Relaxed structures from a DFT study of Al at the coincidence interface of Mo(110) with Ti(0001)

They can include metastable forms and reference structures, such as a clean host or a free molecule. Learned potentials proposed many of the starting structures, and made any amorphous part.

A periodic cell (AlMo90Ti56), relaxed in r2SCAN with the first 29 atoms held:
147
Lattice="0 7.7175 0 -13.6428 0 0 -0.4604 0.2847 22.5876" pbc="T T T"
Ti -8.291 3.054 19.287
Ti -9.329 5.986 19.28
Ti -10.351 1.197 19.369
Ti -13.25 1.734 19.386
Ti -2.464 1.994 19.376
Ti -5.329 2.305 19.384
Ti -11.328 4.028 19.397
Ti -0.557 4.403 19.378
Ti -3.414 4.654 19.372
Ti -6.286 5.035 19.383
Ti -12.299 6.763 19.404
Ti -1.513 7.059 19.379
Ti -4.371 7.33 19.373
Ti -7.268 7.846 19.357
Mo -0.627 0.633 21.62
Mo -8.83 0.688 21.631
Mo -3.367 0.73 21.611
Mo -9.736 3.237 21.642
Mo -1.538 3.235 21.611
Mo -4.283 3.332 21.618
Mo -13.357 5.752 21.632
Mo -2.453 5.841 21.608
Mo -7.922 5.859 21.638
Mo -5.194 5.923 21.632
Mo -11.559 0.61 21.684
Mo -6.092 0.772 21.662
Mo -12.452 3.169 21.651
Mo -7.003 3.317 21.664
Mo -10.648 5.784 21.671
Mo -4.742 1.705 1.248
Mo -2.011 1.689 1.229
Mo -0.191 4.245 1.238
Mo -2.922 4.27 1.229
Mo -3.832 6.846 1.238
Mo -1.102 6.824 1.232
Mo -12.925 1.67 1.251
Mo -10.183 1.659 1.286
Mo -7.475 1.702 1.295
Mo -11.097 4.231 1.269
Mo -8.376 4.258 1.303
Mo -5.655 4.283 1.258
Mo -12.014 6.809 1.263
Mo -9.277 6.813 1.301
Mo -6.567 6.856 1.275
Mo -11.123 0.392 3.486
Mo -8.384 0.394 3.492
Mo -5.651 0.398 3.483
Mo -2.932 0.401 3.47
Mo -0.21 0.391 3.472
Mo -12.032 2.961 3.478
Mo -9.3 2.97 3.493
Mo -6.56 2.967 3.49
Mo -3.839 2.975 3.473
Mo -1.12 2.967 3.468
Mo -12.942 5.532 3.474
Mo -10.213 5.541 3.49
Mo -7.47 5.538 3.493
Mo -4.746 5.547 3.476
Mo -2.026 5.542 3.466
Mo -12.96 1.673 5.703
Mo -10.221 1.674 5.711
Mo -7.487 1.68 5.716
Mo -4.764 1.681 5.718
Mo -2.04 1.676 5.709
Mo -11.134 4.245 5.712
Mo -8.398 4.249 5.714
Mo -0.226 4.248 5.703
Mo -5.67 4.252 5.721
Mo -2.948 4.252 5.709
Mo -12.048 6.818 5.706
Mo -9.309 6.821 5.716
Mo -6.579 6.825 5.719
Mo -3.856 6.825 5.713
Mo -1.133 6.822 5.706
Mo -11.143 0.38 7.923
Mo -8.407 0.398 7.92
Mo -5.688 0.398 7.945
Mo -2.961 0.389 7.941
Mo -0.226 0.371 7.932
Mo -12.058 2.946 7.906
Mo -9.315 2.96 7.928
Mo -3.873 2.964 7.944
Mo -1.145 2.953 7.927
Mo -12.966 5.531 7.921
Mo -10.232 5.529 7.917
Mo -7.502 5.537 7.939
Mo -4.779 5.54 7.942
Mo -2.054 5.532 7.933
Mo -6.601 2.976 7.953
Mo -12.973 1.63 10.119
Mo -10.235 1.658 10.126
Mo -2.065 1.663 10.14
Mo -11.162 4.203 10.078
Mo -0.26 4.227 10.115
Mo -2.978 4.252 10.142
Mo -9.329 6.816 10.113
Mo -3.886 6.835 10.149
Mo -1.157 6.797 10.139
Mo -7.523 1.7 10.167
Mo -4.794 1.702 10.154
Mo -8.454 4.265 10.167
Mo -5.708 4.281 10.161
Mo -12.036 6.766 10.152
Mo -6.611 6.845 10.15
Ti -12.125 2.84 12.239
Ti -13.852 0.289 12.345
Ti -13.03 5.386 12.324
Al -10.348 5.502 12.288
Ti -11.143 0.382 12.36
Ti -8.469 0.445 12.358
Ti -2.964 0.397 12.397
Ti -5.72 0.498 12.389
Ti -1.128 2.907 12.365
Ti -9.416 2.957 12.43
Ti -3.875 3.013 12.391
Ti -6.641 3.11 12.426
Ti -2.068 5.494 12.401
Ti -7.613 5.635 12.393
Ti -4.824 5.607 12.402
Ti -13.135 1.618 14.7
Ti -2.411 1.999 14.729
Ti -5.266 2.386 14.746
Ti -11.219 3.882 14.698
Ti -0.467 4.339 14.715
Ti -12.207 6.647 14.717
Ti -1.44 7.032 14.723
Ti -7.263 0.236 14.815
Ti -10.214 1.192 14.82
Ti -3.396 4.674 14.755
Ti -6.27 5.153 14.758
Ti -9.278 6.032 14.817
Ti -4.334 7.379 14.752
Ti -8.213 3.103 14.951
Ti -2.851 0.359 17.045
Ti -0.926 2.657 17.035
Ti -9.735 4.146 17.049
Ti -12.611 4.908 17.048
Ti -1.884 5.38 17.036
Ti -5.71 0.764 17.054
Ti -8.619 1.224 17.092
Ti -11.679 2.152 17.057
Ti -3.796 3.048 17.06
Ti -6.577 3.484 17.073
Ti -4.76 5.772 17.058
Ti -7.596 6.183 17.056
Ti -10.736 7.035 17.05
Ti -13.602 7.648 17.051

A periodic cell (AlMo89Ti56), relaxed in r2SCAN with the first 29 atoms held:
146
Lattice="0 7.7175 0 -13.6428 0 0 -0.4604 0.2847 22.5876" pbc="T T T"
Ti -8.291 3.054 19.287
Ti -9.329 5.986 19.28
Ti -10.351 1.197 19.369
Ti -13.25 1.734 19.386
Ti -2.464 1.994 19.376
Ti -5.329 2.305 19.384
Ti -11.328 4.028 19.397
Ti -0.557 4.403 19.378
Ti -3.414 4.654 19.372
Ti -6.286 5.035 19.383
Ti -12.299 6.763 19.404
Ti -1.513 7.059 19.379
Ti -4.371 7.33 19.373
Ti -7.268 7.846 19.357
Mo -0.627 0.633 21.62
Mo -8.83 0.688 21.631
Mo -3.367 0.73 21.611
Mo -9.736 3.237 21.642
Mo -1.538 3.235 21.611
Mo -4.283 3.332 21.618
Mo -13.357 5.752 21.632
Mo -2.453 5.841 21.608
Mo -7.922 5.859 21.638
Mo -5.194 5.923 21.632
Mo -11.559 0.61 21.684
Mo -6.092 0.772 21.662
Mo -12.452 3.169 21.651
Mo -7.003 3.317 21.664
Mo -10.648 5.784 21.671
Mo -12.912 1.675 1.249
Mo -1.997 1.694 1.234
Mo -0.177 4.25 1.24
Mo -2.909 4.274 1.23
Mo -1.088 6.829 1.235
Mo -3.816 6.85 1.242
Mo -10.168 1.666 1.286
Mo -7.457 1.708 1.294
Mo -4.728 1.71 1.251
Mo -11.083 4.238 1.268
Mo -8.362 4.266 1.305
Mo -5.64 4.288 1.26
Mo -12 6.815 1.264
Mo -9.262 6.822 1.3
Mo -6.552 6.861 1.278
Mo -11.099 0.402 3.49
Mo -8.359 0.407 3.498
Mo -5.622 0.409 3.488
Mo -2.906 0.41 3.475
Mo -0.185 0.398 3.477
Mo -12.007 2.97 3.486
Mo -9.272 2.982 3.491
Mo -6.532 2.98 3.493
Mo -3.808 2.984 3.481
Mo -1.095 2.973 3.47
Mo -12.916 5.539 3.479
Mo -10.187 5.551 3.494
Mo -7.442 5.551 3.493
Mo -4.717 5.556 3.484
Mo -1.996 5.55 3.479
Mo -12.921 1.693 5.712
Mo -10.185 1.693 5.709
Mo -7.446 1.695 5.715
Mo -4.717 1.699 5.722
Mo -1.985 1.683 5.732
Mo -11.094 4.261 5.705
Mo -8.367 4.269 5.725
Mo -5.627 4.274 5.723
Mo -2.903 4.262 5.721
Mo -0.185 4.258 5.711
Mo -12.013 6.836 5.705
Mo -9.27 6.832 5.711
Mo -6.538 6.843 5.723
Mo -3.807 6.841 5.721
Mo -1.096 6.834 5.711
Mo -11.073 0.405 7.9
Mo -8.37 0.436 7.918
Mo -5.63 0.421 7.948
Mo -11.991 2.955 7.925
Mo -9.279 2.992 7.905
Mo -6.543 3.003 7.939
Mo -12.929 5.495 7.894
Mo -10.213 5.568 7.942
Mo -7.461 5.579 7.933
Mo -13.791 0.361 7.971
Mo -2.905 0.405 7.956
Mo -3.81 2.981 7.963
Mo -1.086 2.959 7.962
Mo -1.999 5.534 7.956
Mo -4.721 5.564 7.959
Mo -12.915 1.627 10.128
Mo -7.442 1.773 10.105
Mo -8.356 4.296 10.124
Al -12.037 6.761 10.099
Mo -1.112 6.774 10.146
Mo -6.545 6.925 10.135
Mo -10.191 1.649 10.162
Mo -4.728 1.745 10.162
Mo -1.977 1.668 10.172
Mo -13.782 4.215 10.151
Mo -11.069 4.2 10.152
Mo -5.637 4.35 10.15
Mo -2.904 4.255 10.178
Mo -9.246 6.842 10.168
Mo -3.817 6.871 10.168
Ti -13.644 7.795 12.35
Ti -2.873 0.398 12.408
Ti -5.743 0.656 12.397
Ti -8.648 1.202 12.436
Ti -11.73 2.269 12.45
Ti -0.981 2.766 12.424
Ti -3.839 3.045 12.408
Ti -6.697 3.346 12.384
Ti -12.663 5.031 12.419
Ti -1.926 5.451 12.409
Ti -4.789 5.702 12.409
Ti -7.678 6.085 12.401
Ti -9.677 4.132 12.519
Ti -10.677 7.086 12.472
Ti -7.313 0.267 14.705
Ti -10.346 1.095 14.736
Ti -13.242 1.592 14.737
Ti -2.475 2.021 14.741
Ti -5.367 2.458 14.708
Ti -8.281 3.091 14.723
Ti -0.537 4.33 14.733
Ti -3.429 4.723 14.731
Ti -6.349 5.203 14.697
Ti -9.317 5.975 14.748
Ti -12.291 6.59 14.716
Ti -1.494 7.043 14.721
Ti -4.395 7.44 14.721
Ti -11.349 3.844 14.759
Ti -2.874 0.364 17.048
Ti -5.745 0.786 17.042
Ti -6.677 3.51 17.041
Ti -1.911 5.385 17.048
Ti -4.796 5.779 17.048
Ti -8.651 1.289 17.062
Ti -11.673 2.123 17.092
Ti -0.943 2.666 17.057
Ti -3.841 3.068 17.054
Ti -9.683 4.137 17.055
Ti -12.633 4.908 17.088
Ti -7.632 6.247 17.053
Ti -10.714 7.023 17.067
Ti -13.62 7.645 17.064

A periodic cell (AlMo89Ti56), relaxed in r2SCAN with the first 29 atoms held:
146
Lattice="0 7.7175 0 -13.6428 0 0 -0.4604 0.2847 22.5876" pbc="T T T"
Ti -8.291 3.054 19.287
Ti -9.329 5.986 19.28
Ti -10.351 1.197 19.369
Ti -13.25 1.734 19.386
Ti -2.464 1.994 19.376
Ti -5.329 2.305 19.384
Ti -11.328 4.028 19.397
Ti -0.557 4.403 19.378
Ti -3.414 4.654 19.372
Ti -6.286 5.035 19.383
Ti -12.299 6.763 19.404
Ti -1.513 7.059 19.379
Ti -4.371 7.33 19.373
Ti -7.268 7.846 19.357
Mo -0.627 0.633 21.62
Mo -8.83 0.688 21.631
Mo -3.367 0.73 21.611
Mo -9.736 3.237 21.642
Mo -1.538 3.235 21.611
Mo -4.283 3.332 21.618
Mo -13.357 5.752 21.632
Mo -2.453 5.841 21.608
Mo -7.922 5.859 21.638
Mo -5.194 5.923 21.632
Mo -11.559 0.61 21.684
Mo -6.092 0.772 21.662
Mo -12.452 3.169 21.651
Mo -7.003 3.317 21.664
Mo -10.648 5.784 21.671
Mo -1.998 1.687 1.23
Mo -0.177 4.243 1.24
Mo -2.906 4.267 1.235
Mo -3.816 6.844 1.24
Mo -1.087 6.823 1.236
Mo -12.912 1.668 1.252
Mo -10.169 1.659 1.284
Mo -7.459 1.701 1.296
Mo -4.726 1.703 1.252
Mo -11.083 4.229 1.271
Mo -8.362 4.259 1.304
Mo -5.64 4.281 1.26
Mo -12 6.807 1.261
Mo -9.263 6.813 1.302
Mo -6.55 6.853 1.273
Mo -11.098 0.388 3.492
Mo -8.355 0.393 3.49
Mo -5.623 0.396 3.488
Mo -2.9 0.396 3.478
Mo -0.185 0.383 3.473
Mo -12.006 2.955 3.482
Mo -9.273 2.967 3.497
Mo -6.529 2.966 3.49
Mo -3.808 2.972 3.481
Mo -1.09 2.961 3.479
Mo -12.916 5.527 3.479
Mo -10.189 5.537 3.495
Mo -7.443 5.536 3.496
Mo -4.715 5.544 3.483
Mo -1.999 5.538 3.474
Mo -12.919 1.667 5.709
Mo -10.18 1.667 5.707
Mo -7.454 1.678 5.726
Mo -4.715 1.679 5.721
Mo -1.994 1.668 5.721
Mo -11.1 4.244 5.707
Mo -8.356 4.241 5.711
Mo -2.9 4.247 5.72
Mo -0.186 4.241 5.712
Mo -5.627 4.253 5.723
Mo -12.011 6.819 5.713
Mo -9.27 6.816 5.706
Mo -6.535 6.822 5.718
Mo -3.806 6.821 5.72
Mo -1.078 6.807 5.731
Mo -11.08 0.358 7.913
Mo -8.369 0.399 7.909
Mo -5.625 0.401 7.943
Mo -12.014 2.899 7.894
Mo -9.303 2.978 7.938
Mo -6.542 2.976 7.934
Mo -10.166 5.527 7.9
Mo -7.456 5.559 7.928
Mo -2.898 0.379 7.965
Mo -0.173 0.358 7.958
Mo -1.088 2.933 7.953
Mo -3.809 2.964 7.962
Mo -12.88 5.478 7.966
Mo -4.718 5.539 7.954
Mo -1.994 5.521 7.957
Mo -12.878 1.606 10.136
Mo -7.438 1.713 10.106
Mo -13.838 4.159 10.138
Al -11.112 4.161 10.116
Mo -8.329 4.253 10.145
Mo -5.636 4.319 10.148
Mo -12.004 6.749 10.127
Mo -6.536 6.9 10.119
Mo -10.153 1.595 10.151
Mo -1.989 1.633 10.178
Mo -4.722 1.735 10.158
Mo -2.903 4.25 10.171
Mo -9.28 6.777 10.165
Mo -3.814 6.844 10.168
Mo -1.062 6.763 10.17
Ti -2.898 0.387 12.411
Ti -5.754 0.663 12.39
Ti -11.712 2.291 12.422
Ti -0.979 2.78 12.411
Ti -3.844 3.041 12.41
Ti -6.718 3.367 12.397
Ti -12.712 5.099 12.355
Ti -1.935 5.452 12.411
Ti -4.802 5.705 12.404
Ti -7.689 6.143 12.408
Ti -13.681 7.798 12.425
Ti -8.693 1.321 12.464
Ti -9.67 4.244 12.498
Ti -10.743 7.181 12.499
Ti -7.328 0.314 14.702
Ti -13.232 1.616 14.736
Ti -2.472 2.028 14.73
Ti -5.378 2.475 14.702
Ti -8.316 3.146 14.739
Ti -11.349 3.87 14.705
Ti -0.546 4.341 14.729
Ti -3.443 4.733 14.728
Ti -6.363 5.234 14.695
Ti -9.341 6.022 14.743
Ti -12.31 6.598 14.743
Ti -1.521 7.045 14.74
Ti -4.414 7.458 14.721
Ti -10.362 1.116 14.753
Ti -5.754 0.795 17.043
Ti -6.677 3.524 17.041
Ti -1.914 5.387 17.05
Ti -4.799 5.788 17.047
Ti -7.639 6.258 17.048
Ti -2.885 0.375 17.052
Ti -8.658 1.302 17.066
Ti -11.675 2.143 17.085
Ti -0.953 2.672 17.057
Ti -3.844 3.073 17.054
Ti -9.702 4.164 17.056
Ti -12.639 4.909 17.079
Ti -10.717 7.039 17.079
Ti -13.625 7.657 17.076

A periodic cell (AlMo89Ti56), relaxed in r2SCAN with the first 29 atoms held:
146
Lattice="0 7.7175 0 -13.6428 0 0 -0.4604 0.2847 22.5876" pbc="T T T"
Ti -8.291 3.054 19.287
Ti -9.329 5.986 19.28
Ti -10.351 1.197 19.369
Ti -13.25 1.734 19.386
Ti -2.464 1.994 19.376
Ti -5.329 2.305 19.384
Ti -11.328 4.028 19.397
Ti -0.557 4.403 19.378
Ti -3.414 4.654 19.372
Ti -6.286 5.035 19.383
Ti -12.299 6.763 19.404
Ti -1.513 7.059 19.379
Ti -4.371 7.33 19.373
Ti -7.268 7.846 19.357
Mo -0.627 0.633 21.62
Mo -8.83 0.688 21.631
Mo -3.367 0.73 21.611
Mo -9.736 3.237 21.642
Mo -1.538 3.235 21.611
Mo -4.283 3.332 21.618
Mo -13.357 5.752 21.632
Mo -2.453 5.841 21.608
Mo -7.922 5.859 21.638
Mo -5.194 5.923 21.632
Mo -11.559 0.61 21.684
Mo -6.092 0.772 21.662
Mo -12.452 3.169 21.651
Mo -7.003 3.317 21.664
Mo -10.648 5.784 21.671
Mo -1.999 1.699 1.232
Mo -2.909 4.28 1.234
Mo -0.179 4.254 1.236
Mo -1.09 6.834 1.235
Mo -3.82 6.856 1.237
Mo -12.914 1.681 1.252
Mo -10.169 1.674 1.284
Mo -7.461 1.715 1.299
Mo -4.728 1.716 1.253
Mo -11.083 4.243 1.271
Mo -8.361 4.272 1.302
Mo -5.643 4.295 1.26
Mo -12.002 6.822 1.261
Mo -9.264 6.827 1.302
Mo -6.552 6.867 1.278
Mo -11.101 0.413 3.489
Mo -8.361 0.419 3.494
Mo -5.627 0.418 3.49
Mo -2.907 0.419 3.48
Mo -0.187 0.408 3.476
Mo -12.011 2.982 3.482
Mo -9.279 2.993 3.5
Mo -6.534 2.99 3.494
Mo -3.818 2.996 3.477
Mo -1.097 2.985 3.473
Mo -12.921 5.552 3.482
Mo -10.189 5.564 3.489
Mo -7.447 5.562 3.496
Mo -4.719 5.566 3.484
Mo -2.004 5.559 3.469
Mo -12.927 1.707 5.702
Mo -10.188 1.704 5.711
Mo -7.454 1.712 5.721
Mo -4.721 1.714 5.723
Mo -2.008 1.706 5.709
Mo -11.104 4.283 5.709
Mo -8.363 4.282 5.713
Mo -5.634 4.29 5.724
Mo -2.898 4.274 5.732
Mo -0.192 4.282 5.711
Mo -12.01 6.85 5.701
Mo -1.098 6.845 5.711
Mo -9.286 6.857 5.726
Mo -6.543 6.862 5.724
Mo -3.816 6.852 5.721
Mo -11.128 0.439 7.946
Mo -0.203 0.373 7.892
Mo -8.383 0.456 7.929
Mo -11.987 3 7.9
Mo -9.287 3.025 7.911
Mo -6.548 3.017 7.943
Mo -12.908 5.55 7.932
Mo -10.193 5.58 7.905
Mo -7.466 5.6 7.939
Mo -5.638 0.441 7.954
Mo -2.915 0.413 7.956
Mo -3.822 3.003 7.955
Mo -1.064 2.958 7.974
Mo -4.727 5.578 7.961
Mo -2.004 5.556 7.963
Al -12.963 1.646 10.088
Mo -2.035 1.67 10.149
Mo -7.453 1.801 10.119
Mo -13.831 4.23 10.134
Mo -8.361 4.358 10.111
Mo -11.99 6.802 10.146
Mo -9.277 6.883 10.143
Mo -6.554 6.955 10.143
Mo -10.167 1.718 10.178
Mo -4.735 1.767 10.164
Mo -11.107 4.241 10.158
Mo -2.897 4.285 10.173
Mo -5.648 4.357 10.157
Mo -1.055 6.827 10.158
Mo -3.824 6.87 10.177
Ti -0.937 2.743 12.35
Ti -2.868 0.385 12.407
Ti -5.732 0.64 12.407
Ti -8.631 1.097 12.409
Ti -11.654 2.131 12.439
Ti -3.812 3.045 12.407
Ti -6.684 3.319 12.39
Ti -12.69 4.991 12.424
Ti -1.924 5.428 12.42
Ti -4.784 5.692 12.409
Ti -7.647 6.029 12.393
Ti -13.606 7.718 12.418
Ti -9.621 3.984 12.488
Ti -10.642 6.891 12.534
Ti -7.311 0.211 14.703
Ti -10.306 1.03 14.742
Ti -13.225 1.568 14.717
Ti -2.445 2.008 14.72
Ti -5.346 2.427 14.712
Ti -8.259 3.011 14.721
Ti -11.332 3.81 14.729
Ti -0.547 4.289 14.731
Ti -3.43 4.704 14.744
Ti -6.336 5.169 14.704
Ti -9.261 5.876 14.746
Ti -1.489 7.021 14.727
Ti -4.383 7.415 14.727
Ti -12.301 6.547 14.756
Ti -2.87 0.356 17.047
Ti -5.745 0.769 17.043
Ti -0.94 2.643 17.044
Ti -6.67 3.494 17.042
Ti -1.899 5.369 17.047
Ti -8.639 1.268 17.068
Ti -11.67 2.096 17.078
Ti -3.83 3.049 17.052
Ti -9.675 4.102 17.051
Ti -12.627 4.876 17.09
Ti -4.79 5.766 17.052
Ti -7.627 6.226 17.06
Ti -10.696 6.985 17.067
Ti -13.612 7.633 17.075

A periodic cell (AlMo89Ti56), relaxed in r2SCAN with the first 29 atoms held:
146
Lattice="0 7.7175 0 -13.6428 0 0 -0.4604 0.2847 22.5876" pbc="T T T"
Ti -8.291 3.054 19.287
Ti -9.329 5.986 19.28
Ti -10.351 1.197 19.369
Ti -13.25 1.734 19.386
Ti -2.464 1.994 19.376
Ti -5.329 2.305 19.384
Ti -11.328 4.028 19.397
Ti -0.557 4.403 19.378
Ti -3.414 4.654 19.372
Ti -6.286 5.035 19.383
Ti -12.299 6.763 19.404
Ti -1.513 7.059 19.379
Ti -4.371 7.33 19.373
Ti -7.268 7.846 19.357
Mo -0.627 0.633 21.62
Mo -8.83 0.688 21.631
Mo -3.367 0.73 21.611
Mo -9.736 3.237 21.642
Mo -1.538 3.235 21.611
Mo -4.283 3.332 21.618
Mo -13.357 5.752 21.632
Mo -2.453 5.841 21.608
Mo -7.922 5.859 21.638
Mo -5.194 5.923 21.632
Mo -11.559 0.61 21.684
Mo -6.092 0.772 21.662
Mo -12.452 3.169 21.651
Mo -7.003 3.317 21.664
Mo -10.648 5.784 21.671
Mo -12.912 1.678 1.249
Mo -1.995 1.695 1.232
Mo -2.907 4.276 1.235
Mo -0.175 4.253 1.242
Mo -1.088 6.832 1.236
Mo -3.813 6.853 1.237
Mo -10.166 1.668 1.286
Mo -7.457 1.713 1.294
Mo -4.726 1.712 1.253
Mo -11.08 4.239 1.269
Mo -8.359 4.269 1.306
Mo -5.638 4.292 1.259
Mo -11.998 6.817 1.264
Mo -9.26 6.823 1.3
Mo -6.55 6.865 1.277
Mo -11.098 0.408 3.485
Mo -8.354 0.412 3.498
Mo -5.616 0.416 3.482
Mo -2.901 0.416 3.479
Mo -0.179 0.403 3.478
Mo -12.002 2.976 3.486
Mo -9.27 2.987 3.496
Mo -6.526 2.985 3.493
Mo -3.803 2.992 3.478
Mo -1.089 2.98 3.476
Mo -12.914 5.546 3.477
Mo -10.184 5.558 3.495
Mo -7.438 5.557 3.494
Mo -4.714 5.563 3.487
Mo -1.993 5.557 3.476
Mo -12.916 1.7 5.712
Mo -10.179 1.697 5.709
Mo -7.438 1.701 5.715
Mo -4.722 1.71 5.735
Mo -1.991 1.695 5.72
Mo -11.095 4.275 5.711
Mo -8.35 4.275 5.706
Mo -5.616 4.279 5.716
Mo -2.898 4.27 5.721
Mo -0.177 4.27 5.718
Mo -11.995 6.839 5.724
Mo -9.269 6.848 5.704
Mo -3.802 6.849 5.722
Mo -1.085 6.838 5.719
Mo -6.529 6.856 5.718
Mo -11.082 0.404 7.905
Mo -8.371 0.443 7.922
Mo -0.165 0.393 7.948
Mo -11.992 2.963 7.918
Mo -9.288 2.991 7.899
Mo -12.897 5.536 7.939
Mo -10.145 5.546 7.945
Mo -7.426 5.619 7.889
Mo -5.621 0.439 7.956
Mo -2.896 0.417 7.966
Mo -6.562 3.037 7.964
Mo -3.802 2.994 7.956
Mo -1.078 2.976 7.955
Mo -4.708 5.582 7.955
Mo -1.986 5.551 7.965
Mo -12.911 1.626 10.12
Mo -7.435 1.776 10.11
Mo -5.605 4.35 10.134
Al -8.324 4.359 10.088
Mo -11.994 6.82 10.133
Mo -9.278 6.922 10.141
Mo -6.579 6.908 10.142
Mo -4.738 1.738 10.163
Mo -1.99 1.662 10.169
Mo -10.157 1.754 10.161
Mo -13.808 4.194 10.15
Mo -11.101 4.274 10.169
Mo -2.9 4.255 10.174
Mo -1.076 6.772 10.164
Mo -3.813 6.872 10.175
Ti -6.71 3.314 12.334
Ti -2.89 0.374 12.409
Ti -5.746 0.644 12.414
Ti -8.628 1.099 12.4
Ti -0.98 2.749 12.412
Ti -3.857 3.023 12.409
Ti -12.708 5.022 12.425
Ti -1.942 5.429 12.416
Ti -4.804 5.682 12.399
Ti -7.696 6.061 12.407
Ti -13.664 7.769 12.407
Ti -11.718 2.193 12.45
Ti -9.668 4.023 12.468
Ti -10.692 6.954 12.514
Ti -7.336 0.221 14.708
Ti -10.332 1.058 14.721
Ti -13.253 1.58 14.746
Ti -2.483 2 14.73
Ti -5.387 2.439 14.709
Ti -8.293 3.036 14.689
Ti -11.353 3.831 14.741
Ti -0.563 4.303 14.741
Ti -3.444 4.703 14.739
Ti -6.368 5.168 14.695
Ti -9.306 5.899 14.735
Ti -1.518 7.019 14.731
Ti -4.408 7.418 14.726
Ti -12.329 6.572 14.751
Ti -5.755 0.775 17.044
Ti -6.691 3.498 17.034
Ti -9.681 4.113 17.049
Ti -4.806 5.767 17.047
Ti -2.883 0.355 17.05
Ti -8.654 1.281 17.063
Ti -11.673 2.103 17.084
Ti -0.955 2.652 17.058
Ti -3.848 3.055 17.052
Ti -12.636 4.887 17.091
Ti -1.916 5.373 17.05
Ti -7.64 6.231 17.056
Ti -10.707 7.001 17.063
Ti -13.629 7.634 17.08

A periodic cell (AlMo89Ti56), relaxed in r2SCAN with the first 29 atoms held:
146
Lattice="0 7.7175 0 -13.6428 0 0 -0.4604 0.2847 22.5876" pbc="T T T"
Ti -8.291 3.054 19.287
Ti -9.329 5.986 19.28
Ti -10.351 1.197 19.369
Ti -13.25 1.734 19.386
Ti -2.464 1.994 19.376
Ti -5.329 2.305 19.384
Ti -11.328 4.028 19.397
Ti -0.557 4.403 19.378
Ti -3.414 4.654 19.372
Ti -6.286 5.035 19.383
Ti -12.299 6.763 19.404
Ti -1.513 7.059 19.379
Ti -4.371 7.33 19.373
Ti -7.268 7.846 19.357
Mo -0.627 0.633 21.62
Mo -8.83 0.688 21.631
Mo -3.367 0.73 21.611
Mo -9.736 3.237 21.642
Mo -1.538 3.235 21.611
Mo -4.283 3.332 21.618
Mo -13.357 5.752 21.632
Mo -2.453 5.841 21.608
Mo -7.922 5.859 21.638
Mo -5.194 5.923 21.632
Mo -11.559 0.61 21.684
Mo -6.092 0.772 21.662
Mo -12.452 3.169 21.651
Mo -7.003 3.317 21.664
Mo -10.648 5.784 21.671
Mo -1.998 1.691 1.233
Mo -0.179 4.247 1.24
Mo -2.905 4.272 1.233
Mo -3.817 6.849 1.242
Mo -1.086 6.826 1.236
Mo -12.91 1.673 1.256
Mo -10.167 1.663 1.286
Mo -7.456 1.705 1.297
Mo -4.724 1.708 1.25
Mo -11.084 4.234 1.27
Mo -8.361 4.263 1.306
Mo -5.641 4.286 1.263
Mo -12.003 6.81 1.26
Mo -9.263 6.817 1.306
Mo -6.549 6.861 1.272
Mo -11.097 0.398 3.49
Mo -8.355 0.398 3.492
Mo -5.631 0.404 3.498
Mo -2.9 0.404 3.477
Mo -0.185 0.395 3.478
Mo -12.008 2.967 3.478
Mo -9.273 2.975 3.488
Mo -6.527 2.971 3.489
Mo -3.81 2.979 3.483
Mo -1.09 2.972 3.478
Mo -12.906 5.534 3.489
Mo -7.441 5.542 3.494
Mo -1.999 5.548 3.476
Mo -10.19 5.55 3.491
Mo -4.713 5.551 3.483
Mo -12.919 1.676 5.71
Mo -10.193 1.668 5.68
Mo -7.466 1.703 5.743
Mo -4.711 1.687 5.717
Mo -1.997 1.684 5.725
Mo -11.075 4.24 5.741
Mo -8.345 4.273 5.681
Mo -5.625 4.275 5.72
Mo -2.9 4.255 5.725
Mo -0.184 4.257 5.712
Mo -12.015 6.829 5.705
Mo -9.268 6.826 5.702
Mo -6.531 6.838 5.715
Mo -3.808 6.836 5.726
Mo -1.088 6.82 5.721
Mo -11.058 0.401 7.906
Mo -8.363 0.39 7.91
Mo -12.028 2.939 7.921
Al -9.273 2.978 7.919
Mo -6.502 2.995 7.928
Mo -12.894 5.531 7.939
Mo -7.483 5.542 7.93
Mo -10.194 5.565 7.889
Mo -5.638 0.4 7.95
Mo -2.899 0.403 7.967
Mo -0.172 0.371 7.95
Mo -3.816 2.975 7.963
Mo -1.076 2.96 7.957
Mo -1.992 5.529 7.966
Mo -4.718 5.565 7.959
Mo -12.91 1.597 10.126
Mo -7.477 1.789 10.067
Mo -11.049 4.207 10.09
Mo -8.346 4.332 10.13
Mo -11.998 6.768 10.131
Mo -6.545 6.929 10.142
Mo -10.171 1.639 10.175
Mo -1.987 1.649 10.17
Mo -4.735 1.748 10.169
Mo -13.8 4.168 10.158
Mo -5.639 4.344 10.154
Mo -2.905 4.253 10.172
Mo -9.258 6.841 10.168
Mo -1.071 6.756 10.168
Mo -3.821 6.866 10.174
Ti -2.896 0.386 12.413
Ti -5.759 0.663 12.391
Ti -8.662 1.186 12.403
Ti -11.722 2.264 12.411
Ti -0.983 2.768 12.412
Ti -3.846 3.041 12.409
Ti -6.709 3.346 12.375
Ti -12.709 5.061 12.395
Ti -1.94 5.443 12.415
Ti -4.796 5.703 12.412
Ti -7.661 6.098 12.408
Ti -13.673 7.782 12.408
Ti -9.653 4.12 12.469
Ti -10.721 7.062 12.51
Ti -7.329 0.271 14.704
Ti -10.349 1.1 14.734
Ti -13.237 1.599 14.736
Ti -2.473 2.015 14.735
Ti -5.375 2.458 14.709
Ti -8.29 3.086 14.713
Ti -11.356 3.856 14.723
Ti -0.551 4.322 14.736
Ti -3.438 4.72 14.736
Ti -6.357 5.201 14.702
Ti -9.314 5.966 14.739
Ti -1.517 7.036 14.733
Ti -4.412 7.441 14.727
Ti -12.32 6.586 14.751
Ti -5.754 0.786 17.043
Ti -6.683 3.511 17.04
Ti -9.691 4.138 17.046
Ti -4.799 5.778 17.05
Ti -2.884 0.365 17.053
Ti -8.654 1.291 17.057
Ti -11.673 2.124 17.083
Ti -0.949 2.662 17.057
Ti -3.844 3.065 17.055
Ti -12.635 4.899 17.089
Ti -1.911 5.381 17.05
Ti -7.637 6.247 17.053
Ti -10.711 7.022 17.069
Ti -13.626 7.649 17.077
